Calculated properties

With DFT-r2SCAN, we obtain for zincblende boron arsenide a computed bandgap of 1.37 eV. As measured, it has a band gap of 1.82 eV (zincblende).
Calculations on In6ScBN8 (space group No. 111) with DFT (LDA) yield a computed bandgap of 0.55 eV.
With optB88-vdW, we obtain for ordered Hf0.75Zr0.25O2 (space group No. 38) (-2% uniaxial strain along [001]) a computed bandgap of 4.25 eV.
With DFT-PBE, we obtain for Ag4SiCO6 (space group C2) a computed bandgap of 0.71 eV.